Calculated properties

Within DFT-HSE06, CdHg3ZnS5 (space group R3m) is found to have a theoretical band gap of 0.92 eV. Within v2-sregTM, Sc2MnFeAu8 (space group I4/mmm) is found to have a magnetic moment of 0.61 μB per atom. Within DFT-HSE06, Na2MoBr6 (space group R-3) (-4.5% uniaxial deformation along [11-20], cell otherwise fixed) is found to have a magnetic moment of 0.22 μB per atom. A15 V3Pb (space group Pm-3n) was studied in DFT-HSE06, where its density of states within about 0.2 eV of the Fermi level equals 0.701 states/eV per atom. Within DFT-PBEsol, NaSbTe2 (space group R-3m) is found to have a formation energy of -0.44 eV per atom. Within DFT-PBEsol, Al8NP7 (space group P-4m2) (remark: doubtful) is found to have a mean electronic relative permittivity of 8.617, a mean lattice thermal conductivity at 300 K of 40.73 W/(m K), a lattice thermal conductivity across the c axis at 300 K of 41.16 W/(m K), a lattice thermal conductivity along the c axis at 300 K of 39.88 W/(m K), a mean lattice thermal conductivity at 300 K with a single isotope of each element of 40.74 W/(m K) and a long-wavelength refractive index (mean over directions) of 2.935. Within r2SCAN+D3(BJ)-ATM, CsNaLiF3 (space group I4mm) (remark: doubtful: the cell and its end members may not have kept one structure) is found to have an energy of mixing from CsNa2F3 and CsLi2F3 in the Immm structure of 9.26 meV/atom. Within mBEEF, MoPt2-type VPt2 (space group Immm) (-1% biaxial strain in the (001) plane) is found to have a density of states within about 0.2 eV of the Fermi level of 0.604 states/eV per atom, a mean Fermi velocity of 5.193 10⁵ m/s, an energy relative to the unstrained cell of 4.851 meV/atom and a mean in-plane stress, positive in tension of -5.327 GPa. Within DFT-HSE06, BaSrMgB2S6 (space group Cm) (-1% biaxial strain in the (100) plane) is found to have a theoretical smallest direct gap of 2.640 eV. GaAl3N4 (space group Amm2) (+1% uniaxial strain along [100]) was studied in DFT-r2SCAN, where its lattice constant a equals 3.144 Å, its lattice constant b equals 6.235 Å, its lattice constant c equals 8.744 Å, its density equals 4.005 g/cm³, its mean distance to the nearest neighbour equals 1.896 Å and its shortest distance from Ga to its first shell of neighbours equals 1.942 Å. CsRbLi4Sb2 (space group Pmm2) was studied in mBJ (remark: doubtful), where its hole mass (harmonic mean over directions) equals 0.500 m_e. Within MACE-MPA-0 (machine-learned potential), HfCo3B (space group Pm-3m) is found to have a volume of 11.5 Å³ per atom.